Simulation summary

formula & functional & shortest bond from adsorbate Ru to surface Si [Å] & shortest bond from adsorbate Ru to surface Ru [Å] & shortest bond from adsorbate C to surface Ru [Å] & longest Ru-C bond length within the adsorbate [Å] & longest C-C bond length within the adsorbate [Å] \\
\hline
Ru(cyclo[CCHCHCHCH]) adsorbed on Ru/Si-terminated CsCl-type RuSi(110) & rev-vdW-DF2 & 2.41 & 2.51 & 2.08 & 2.26 & 1.46 \\